Task: estimate the r2SCAN+rVV10 result for P42/mnm V8N(100) on C2/m Ga2O3(100).
Answer: minimum interfacial distance 1.85 Å and interface dipole 0.55 eV

Task: estimate the r2SCAN+rVV10 result for P43212 Y2Ge2O7(001) on Fm-3m LaP(100).
Answer: minimum interfacial distance 2.33 Å